Calculations on EtCOOH adsorbed on α-cristobalite SiO2(101) with 4.9 single silanols per nm² (coverage 0.61 per nm², intact) with ωB97M-V//r2SCAN+rVV10 (remark: the same calculation in r2SCAN+rVV10 missed its lab check) yield an energy of adsorption, negative when adsorption is favorable of -0.96 eV.
Calculations on monoclinic HfO₂, space group P21/c (clamped to the polar phase's (011) plane at -1% biaxial strain, in its own lowest orientation) with r2SCAN+rVV10 (remark: not checked against measurements) yield a calculated band gap of 4.83 eV.